| formula | symmetry | case | method | remark | surface energy σ [J/m²] |
|---|---|---|---|---|---|
| anti-CdCl2-type yttrium hypocarbide | - | (0001) slab | r2SCAN+D4 | - | 0.9 |
| Nd2Fe4Co13 | R3m | (11-23) surface | DFT (r2SCAN) | - | 2.0 |
| CoMn2O4 | I41/amd | (211) surface | r2SCAN+U | may be polar | 1.4 |
| Ag₂ZnSiO₄ | Pc | (10-1) slab | DFT (r2SCAN) | - | 0.8 |
| TmFe₂Al | P6₃/mmc | (11-24) slab | DFT (r2SCAN) | - | 1.8 |
| Y2TiN | Immm | (001) surface | r2SCAN+rVV10 | - | 1.0 |
| Fe₃Ni | Cmmm | (021) slab | DFT (r2SCAN) | - | 2.6 |
| PbTe2 | P-3m1 | (02-21) surface | r2SCAN+rVV10 | perhaps lowered by a distortion | 0.1 |